DFT results

With HSE, we obtain for the (11-20) surface of Li4SrAs2 (R-3m) (4.4 Å film) a surface formation energy of 0.7 J/m2.